DFT results

According to HSE06, Pd3Al2Sn3 (R-3m) has a density of states within about 0.2 eV of the Fermi level of 0.325 states/eV per atom.